DFT (r2SCAN) run on V_Al near the interfaces of SiO2 on polar-terminated Al0.25Ga0.75N, 5.9 Å into the Al0.25Ga0.75N from interface 1, the metal face, (0001), of Al0.25Ga0.75N against SiO2, at a site bonded to 4 N (remark: one site in one model; a metastable level in HSE06; the defect moves or rebonds away from this site; not converged with the cell's size; a broken-symmetry spin state; the same calculation in HSE06 missed its lab check) finished: (+2/+1) charge transition level above the VBM of Al0.25Ga0.75N = 0.16 eV
DFT (r2SCAN) run on silicon dangling bond bonded to three N with Sb substituted for the silicon atom, near the interface of Si3N4 on the polar faces of Al0.25Ga0.75N, 5.1 Å into the amorphous Si3N4 from interface 2, the N face, (000-1), of Al0.25Ga0.75N against Si3N4 (remark: one site in one model; its depth differs with its charge; the same calculation in HSE06 missed its lab check) finished: (0/-1) charge transition level above the VBM of Al0.25Ga0.75N = 2.29 eV
TASK run on N on O's site near the interface of Al2O3 on Al0.25Ga0.75N(0001), 4.7 Å into the amorphous Al2O3 from interface 1, the Ga face, (0001), of Al0.25Ga0.75N against Al2O3, at a site bonded to 3 Al (remark: one site in one model; a metastable level in HSE06; includes a wider rearrangement of the stack; the same calculation in HSE06 missed its lab check) finished: (+2/+1) charge transition level above the VBM of Al0.25Ga0.75N = 0.76 eV